First-principles data

Formula & Symmetry & Method & Remark & Heat of formation [eV per atom] & observed \\
\hline
Al1 Cs2 F6 Na1 & Fm-3m & r2SCAN & - & -3.43 & - \\
Cu4Si & I-42m & PET-OMat-S (machine-learned potential) & - & 0.08 & - \\
Ge2 Mg1 Se2 Te1 & Immm & PBEsol & - & -0.46 & - \\
Al2 In1 P2 Sb1 & P3m1 & PBEsol & - & -0.24 & - \\
Ba1 Cl1 K1 Se1 & P4/mmm & r2SCAN & - & -2.26 & - \\
N2 Ta1 Y1 & R-3m & PET-OMAD-S (machine-learned potential) & - & -1.62 & - \\
AlGa2NAs2 & Imm2 & r2SCAN & - & -0.42 & - \\
Ba1 O6 Sr1 Zn4 & C2/m & r2SCAN+D3(BJ) & doubtful: it includes the strain energy of another functional's geometry & -2.08 & - \\
C3 Hf2 Mo2 N1 & Pmmm & BEEF-vdW & - & -0.56 & - \\
Hg6 In3 Nb2 Ta1 & Cmmm & HSE06 & - & 0.23 & - \\
Al3 B1 P2 Sb2 & Cm & PET-OMat-S (machine-learned potential) & - & -0.08 & - \\
TiTe2 (titanium ditelluride) & Fd-3m & LDA & - & -0.68 & TiTe2 (P-3m1): formation enthalpy -50.9 kcal/mol \\
Ir1 Mo1 Nb1 Ru1 & Pmmm & SCAN & - & -0.27 & - \\
Mg5 Se2 Te3 & R3m & r2SCAN+rVV10 & doubtful: it includes the strain energy of another functional's geometry & -1.17 & - \\
Pt1 Rh1 Ru1 W1 & Pmmm & PET-OMat-S (machine-learned potential) & - & -0.20 & - \\
NaSr2AgCl6 & R3 & TPSS & doubtful: it includes the strain energy of another functional's geometry & -1.95 & - \\